Calculations on an O atom (bonded to 2 In and 1 Ga; 2.69 Å from the defect) at an O vacancy (charge +2; the missing O was bonded to 1 In and 2 Ga; nearest metals Ga at 2.1 Å, In at 2.3 Å, Ga at 3.1 Å, Ga at 3.5 Å and In at 3.6 Å) in amorphous In-Ga oxide (In:Ga = 1:5) with LAK on r2SCAN geometries (remark: such values missed their lab check; a learned potential made the glass) yield a quadrupole coupling C_Q of ¹⁷O of -5.38 MHz.
Calculations on CCHCHCHC(a) → CCHCHCC(a) + H(a) on the Si-terminated (110) face of Mo5Si3 with rev-vdW-DF2 (remark: not checked against measurements) yield a reaction energy (each species adsorbed separately) of 0.53 eV.
With PBEsol ΔSCF on r2SCAN geometries, we obtain for O on As's site next to a vacancy of Al in zinc-blende AlAs in F-43m (charge -2, atom: Al with 1 O at 1.91 Å and 3 As at 2.48 to 2.52 Å, 1.9 Å from the defect) (remark: such values missed their lab check, which had only other elements; one k-point can split like atoms by about 0.3 eV) a core-level Al 2p binding-energy shift (relative to the perfect crystal) of 0.41 eV.
Calculations on Hf at the Dy position (HfDy) in cubic Dy2O3 (Wyckoff 8a site with 6 O neighbours, mean distance 2.28 Å, chemical potentials set to the elemental phases) with r2SCAN with HSE06 band edges (remark: a lower state may be missing; the guest's 4f shell is frozen; not checked against measurements) yield a formation energy with Fermi level in mid gap of -0.81 eV.
Calculations on the reaction AlH2(dmap)* → AlH(dmap)* + H* on Al/Cu-terminated θ-CuAl2(101) (dmap: 1-dimethylamino-2-propoxide) with rev-vdW-DF2 (remark: this method missed its lab check; the path may not begin at the reactant's pose) yield an energy of the transition state relative to the gas-phase reactant of -1.46 eV.
With PBEsol on r2SCAN geometries, we obtain for In diffusion via vacancies in HfN in Fm-3m (substitutional on the Hf site, paired with V_Hf) (remark: not checked against measurements) a solute-vacancy binding energy (positive if they attract) of 0.16 eV.
Calculations on the etch step (*O)2Si(OH)2 + H2O(g) + H2O(g) → (*O)Si(OH)3 + *OH + H2O(g) (H2O breaking the Si-O back bond, with a second H2O as the proton's relay; once the site has reacted with 1 H2O) on α-cristobalite SiO2(101) with 4.9 NH2 per nm² (1.63 nm² cell) with HSE06-D3(BJ)//r2SCAN+rVV10 with a ωB97M-V cluster correction (remark: r2SCAN+rVV10 missed its lab check on barriers; a higher saddle may lie on the way; a lower path may exist; the surface is metastable, as it has a lower form) yield an activation barrier (from the adsorbed state) of 1.14 eV, a transition-state energy (relative to the separated reactants) of 0.10 eV and a reverse barrier (from the adsorbed products) of 0.66 eV.
Calculations on an O atom (bonded to 3 Ga and 1 Zn at 1.90 to 2.15 Å) in In-Ga-Zn oxide (amorphous, 1:3:2 metal atomic ratio) (no defects, quench #8) with r²SCAN (remark: such values missed their lab check; a learned potential made the glass) yield a quadrupole coupling C_Q of ¹⁷O of 2.85 MHz and a field-gradient asymmetry η of 0.74.
With r2SCAN+rVV10, we obtain for a Si atom (in C6H16NSi; bonded to 2 H and N, and to 2 O of the surface) of reacted SiH3(NiPr2) (split into C6H16NSi (on Ga and O) and H (on Ga)) on beta-Ga2O3 (010) (clean surface) (surface coverage 0.73 nm⁻²) (remark: the surface is metastable, as it has a lower form; other products may be lower) a shortest bond length Si-H of 1.47 Å, a longest bond length Si-H of 1.54 Å, a bond length Si-N of 2.07 Å, a shortest bond length Si-O (to the surface) of 1.67 Å, a longest bond length Si-O (to the surface) of 1.83 Å and a height above the adsorbate-free surface's top heavy atom of 1.1 Å.
With ωB97M-V/SMD//B3LYP-D4, we obtain for the second transition state in the aqueous cleavage of the Si-Si bond of SiH(OH)-SiH2 in the ring SiH(OH)(SiH2)5 (a cluster model of amorphous silicon) by HF (3 further explicit waters, etchant at 1 mol/L, associative path; at this point: Si-Si breaks) a Si-Si Wiberg bond order (bond to the leaving group) of 0.09, an intrinsic atomic orbital charge on the central Si of 1.26 e and an intrinsic atomic orbital charge on the leaving Si of -0.33 e.
Calculations on a Zn atom (bonded to 4 O; 2.10 Å from the defect) at an O vacancy holding one H (charge +1; as H on metal; the missing O was bonded to 4 Zn; nearest metals Zn at 1.9 Å, Zn at 2.0 Å, Zn at 2.1 Å, Zn at 2.1 Å and Zn at 3.5 Å) in amorphous In-Zn-O with In:Zn = 1:5 with r²SCAN (remark: such values missed their lab check; a learned potential made the glass) yield a quadrupole coupling C_Q of ⁶⁷Zn of 19.5 MHz and a field-gradient asymmetry η of 0.86.
With harmonic transition-state theory on r2SCAN+rVV10//rev-vdW-DF2, we obtain for CH3C(C)(CH2)NH2* dissociation into CH3C(CH2)NH2* and C* on Pt(111) (remark: the same calculation in rev-vdW-DF2 missed its lab check on barriers) a log10 of the forward rate constant in s⁻¹ (200 °C) of 7.4, a log10 of the forward rate constant in s⁻¹ (300 °C) of 8.7, a log10 of the forward rate constant in s⁻¹ (400 °C) of 9.5 and a log10 of the backward rate constant in s⁻¹ (300 °C, per site at unit coverages) of 2.4.
Calculations on the band of the antisymmetric Si-C stretch of CH3 bonded to Si (mixed with the rock of CH3 bonded to Si; 2 modes per cell) at the reacting site after the step O-H* + SiMe3(NMe2) → O-SiMe3* + HNMe2 on hydroxylated h-La2O3(0001) (10.0 OH nm⁻²) (cell area 1.2 nm²) with r2SCAN+rVV10 (remark: one of several forms of this termination; the product may have lower forms) yield a mean length of the stretching bonds of 1.878 Å, a Cartesian force constant between the bond's two atoms (along the bond) of 14.0 eV/Å² and a share of the named motion in the band of 61 %.
Calculations on Hf(NMe2)4 adsorbed on GaN(10-10), with one F on each top Ga and one H on each top N (coverage 1.01 per nm², intact) with r2SCAN+rVV10 (remark: at best metastable, as a reacted form is lower in r2SCAN+rVV10) yield a shortest bond from adsorbate Hf to surface F of 2.19 Å, a shortest bond from adsorbate N to surface Ga of 2.11 Å, a shortest hydrogen bond (N-H···N, from the surface's H to the acceptor) of 1.96 Å, a largest change in Hf-N bond length on adsorption of 0.282 Å, a largest change in C-N bond length on adsorption of 0.033 Å and a largest change in C-H bond length on adsorption of -0.013 Å.
Calculations on an O vacancy in a stack of amorphous Al2O3 between TiN(001) electrodes (5.4 Å from the electrode's outer plane at interface 1, in the amorphous Al2O3, at a site bonded to 3 Al, 8.6×10¹³ per cm²) with r²SCAN (remark: one site in one model; includes a wider rearrangement of the stack; a lone defect's would differ; not checked against measurements) yield a scavenging energy to move this site's O into the electrode (negative if favourable) (on an inner site of the electrode's N, which is pushed towards the interface or into it) of 4.91 eV.
Calculations on AlN:O (P63mc, [O] = 1.3×10²¹ cm⁻³, 2.78% of N sites) (neutral dopants in a periodic supercell, undoped r2SCAN lattice parameters, without SOC) with LAK on r2SCAN geometries (remark: not checked against measurements) yield a shift on doping of the lowest level into which the conduction band edge splits of -0.320 eV, a spectral weight of the lowest level into which the conduction band edge splits of 88 %, a shift on doping of the second-lowest level into which the conduction band edge splits of 0.956 eV and a spectral weight of the second-lowest level into which the conduction band edge splits of 11 %.
With RPBE//rev-vdW-DF2, we obtain for the reaction Al(CH3)2Cl* → Al(CH3)2* + Cl* on Al-terminated γ-TiAl(110) precovered with 6.6 I per nm² (1.37 nm² cell) (remark: the surface itself rearranges; the layer rearranges into a higher form than its reference, and a lower one may exist; may include a further rebuilding of the surface; it binds differently on the clean surface) an energy of the transition state less that on the clean surface, both relative to the gas of 1.11 eV.
With r2SCAN ΔSCF on HSE06 geometries, we obtain for a Si atom (bonded to 4 O at 1.62 to 1.66 Å; 2.7 Å from the defect's centre; 4.4 Å into the amorphous SiO2 from the interface) at an O vacancy (charge +2; 6.2 Å into the amorphous SiO2 from the interface) in a stack of HfO2 (monoclinic, (001) orientation) on SiO2 (amorphous) (remark: atoms' shifts narrowly missed their lab check; one small model of the interface; includes a wider rearrangement of the stack; atoms move off their sites; the frozen core made Si's shifts 12% too large in test molecules; not converged with the cell's size) a core-level Si 2p binding-energy shift (relative to the same atom without the defect) of 0.82 eV.
Calculations on the first transition state in the aqueous cleavage of the Si-Si bond of Si(OH)3-SiH2PH2 (a cluster model of phosphorus-doped silicon) by F⁻ (3 further explicit waters, etchant at 1 mol/L, associative path; at this point: Si-F forms) with B3LYP-D4/C-PCM yield a Si-Si distance (bond to the leaving group) of 2.342 Å, a magnitude of the imaginary frequency of 116 cm-1, a Si-F distance (forming bond) of 2.196 Å and an angle between the forming bond and the bond to the leaving group of 80 degrees.
Calculations on MoS2 in P63/mmc (2H polytype, in shear on (0001) along [1-100], other stresses relaxed) with optB88-vdW (remark: not checked against measurements) yield an engineering shear strain at the peak stress of 5.2 %.
With DLPNO-CCSD(T)/CBS//B3LYP-D4 plus ωB97M-V/SMD solvation, we obtain for the transformation of SiF3(Si(GeH3)2(SiH3)) into SiF4 and SiH(GeH3)2(SiH3) by reaction with HF under aqueous conditions (1 M undissociated species in pure water, implicit solvent only) (remark: checked against only a few measurements; the continuum hydrates HF too weakly) a Gibbs energy of reaction at 25 °C of -119.9 kJ/mol.
With binary-encounter-Bethe (BEB) theory on G0W0 levels//ωB97X-D3(BJ), we obtain for gaseous S(OH)(OEt) (name: ethoxo(hydroxo)sulfur) (remark: not checked against measurements) an electron energy at the peak of the ionization cross section of 79 eV.
Calculations on the reaction intermediate for cleavage of the Sc–O bond in ScCl2(H2O)-OSc(OH)2(H2O) (Sc2O3 cluster model) by HF in aqueous solution (3 further explicit waters, etchant at 1 mol/L, a path on which the metal first binds the new group; at this point: with the bond whole and a new group other than water on the metal) with ωB97M-V/SMD//B3LYP-D4 yield a Sc-O Wiberg bond order (bond to the leaving group) of 0.44, an intrinsic atomic orbital charge on the central Sc of 1.18 e, an intrinsic atomic orbital charge on the leaving O of -0.82 e and a Sc-F Wiberg bond order (new bond) of 0.64.
Calculations on Hf at the In position (HfIn) in InAl3P4 in P-43m (ordered alloy) with r2SCAN with HSE06 band edges + a polaron self-interaction correction (remark: spin-orbit coupling matters here, and is left out; less sure for a partly filled d or f shell; the host's gap may be too narrow; this method missed its lab check) yield a transition level above valence band (+1/0) of 1.89 eV and a transition level below conduction band (+1/0) of 0.52 eV.
With r2SCAN+rVV10, we obtain for a slab model of the orthorhombic Pca21 HfO2 (111) surface (free-standing, 10 cation layers) (spontaneous polarization along c, positive termination gains 1 F⁻ and negative termination has 1 O swapped for F, both per 45 Å²) (remark: not checked against measurements) a surface energy (mean of both faces, relative to the crystal and free HF and H2O at 0 K) of 1.12 J/m2, an energy relative to the bulk monoclinic (P21/c) phase and free HF and H2O at 0 K of 202.1 meV per cation, an energy of the crystal that it was cut from relative to the bulk monoclinic (P21/c) phase of 44.8 meV per cation, an energy change from the bare film (per pair of charges put on the faces, taking up HF and giving off H2O, negative if favorable) of -4.690 eV, a vacuum level at the polarization's positive face minus that at its negative face of 0.98 eV and a change in ionisation energy from the bare film (from the bulk band edge, mean of both faces) of 0.21 eV.
With HSE, we obtain for the C–C complex (CGe–CGe) in Ge (total magnetization (μB): 0 for q = 0, 1 for q = -1) (remark: a lower electronic state was found; the pair isn't bound at some charges; one vibration describes it poorly; such barriers missed their lab check, and real ones can be far lower) a classical capture barrier from the configuration-coordinate curves (hole capture at charge -1) of 0.11 eV.
Calculations on the Cl–Ta complex (ClO–TaZr) in baddeleyite (ZrO2) (charge +1, spin 1/2, on the O site with 3 Zr at a mean 2.09 Å, about C1 symmetry, nucleus: Zr with 7 O at 2.04 to 2.32 Å, 4.0 Å from the atom with the most spin) with DD-PBE0 on HSE06 geometries (remark: hardly checked against measurements for such a metal; the isotropic part lacks core polarization) yield an axial ⁹¹Zr hyperfine coupling b (A∥ = a + 2b) of 0.65 MHz.
With r²SCAN, we obtain for an O atom (bonded to 3 In; 3.30 Å from the defect) at an O vacancy holding two H (charge +2; as one H on metal and a hydroxyl; the missing O was bonded to 3 In; nearest metals In at 2.2 Å, In at 2.3 Å, In at 2.4 Å, In at 3.2 Å and In at 3.2 Å) in amorphous In2O3 (remark: not checked against measurements; a learned potential made the glass; without the cell's charged background, about 0.2 eV higher per unit of positive charge; with the core hole its sign may differ) an initial-state O 1s binding-energy shift (relative to its element's mean in the defect-free film) of -0.08 eV and an initial-state O 1s binding-energy shift (relative to the same atom without the defect) of 0.06 eV.
With RPBE on rescaled r2SCAN geometries, we obtain for the bound vacancy–helium pair in Ti in P63/mmc (3 Ti neighboring He, counting the cost of forming the vacancy, relative to gas-phase He) (remark: not checked against measurements) a solution energy (without zero-point energy) of 3.72 eV and a solution energy (with zero-point energy from r2SCAN) of 3.77 eV.
Calculations on an O vacancy with one H 2.3 Å away (charge 0; as H on metal; the missing O was bonded to 4 In; the metals nearest to the vacant site are In at 1.9 Å, In at 2.3 Å, In at 2.6 Å, In at 2.8 Å and In at 3.5 Å) in In-Ga-Zn oxide (amorphous, 2:1:1 metal atomic ratio) with HSE06 on r2SCAN geometries (remark: not checked against measurements; a learned potential made the glass; this form is never the stable one in HSE06) yield a standard deviation of the whole ESR pattern from In, Ga and H hyperfine splittings of 352.6 mT, a standard deviation of the whole ESR pattern from In, Ga and H hyperfine splittings (without the nucleus that adds most) of 35.2 mT and a participation ratio of the spin (as a share of a cell of about 170 atoms) of 0.034.
Calculations on the C-for-O substitution in the near-interface region of an a-Al2O3/bixbyite In2O3(001) stack (distance to interface 1: 2.5 Å, bixbyite In2O3 side) with HSE (remark: one site in one model; a metastable level; includes a wider rearrangement of the stack; this method missed its lab check) yield a transition level above valence band of bixbyite In2O3 (+3/+2) of 0.97 eV.
With HSE, we obtain for a vacancy of Si next to interstitial H in 3C-SiC in F-43m (in its lowest form at each charge) (remark: the spin is unsure; not checked against measurements) a transition level above the valence band top at a hydrostatic volume change of -1.5% (0/-1) of 1.505 eV, a transition level above the valence band top at a hydrostatic volume change of +1.5% (0/-1) of 1.549 eV, a transition level above the valence band top at -2% biaxial strain in the (001) plane in the most favourable orientation (0/-1) of 1.417 eV, a transition level above the valence band top at +2% biaxial strain in the (001) plane in the most favourable orientation (0/-1) of 1.432 eV, a transition level above the valence band top at -1% strain under uniaxial stress along [110] in the most favourable orientation (0/-1) of 1.448 eV and a transition level above the valence band top at +1% strain under uniaxial stress along [110] in the most favourable orientation (0/-1) of 1.493 eV.